DFT results

Calculations on interstitial carbon near the 4H-SiC(1-100)/SiO2 interface (in a-SiO2, 5.1 Å from interface 2, bonded to 1 O + 1 Si for q = +2 and 1 O + 2 Si for q = -2) with HISS (remark: one site in one model; shallow levels aren't counted; includes a wider rearrangement of the stack; the defect moves or rebonds away from this site) yield a stable charge with the Fermi level at the VBM of 4H-SiC of 2 e and a stable charge with the Fermi level at the CBM of 4H-SiC of 0.00 e.